First-principles data

| Crystal | Space group | Case | Theory | Electron band mass [mₑ] |
|---|---|---|---|---|
| In2GaAlO6 | Cm | +6.75% shear strain between [100] and [010] | optB88-vdW | 0.19 |
| monoclinic GeC₃O₈ | C2 | +1% uniaxial strain parallel to [100] | r2SCAN | 0.87 |
| monoclinic Ge₃Si₃N₈ | C2 | - | PBE+D3(BJ) | 0.39 |
| LaTaO4 | P2/c | +1% uniaxial strain along [001], other dimensions held | WC | 1.60 |